A neutral missing nitrogen atom (next to 3 Al and 1 Sc) in ScInAl2N4 in P3m1, #156 (periodic cell with 32 atoms) was studied in vdW-DF-C09 (remark: doubtful), where its total spin magnetic moment of the cell equals 0.114 μ_B and its largest on-site spin moment equals 0.033 μ_B.
BaAgAs in P63/mmc, #194 was studied in PBEsol, where its formation energy per atom equals -0.8 eV/atom.
A neutral Na vacancy in NaLiTaNbO6 in R3 (40-atom cell, from the pure elements) was studied in PBEsol, where its formation energy E_f equals 4.5 eV.
Neutral interstitial carbon in La2TiMoN4 in P-6m2, #187 (32-atom supercell, referenced to the pure elements) was studied in SevenNet-0 (machine-learned potential), where its formation energy E_f equals 1.7 eV.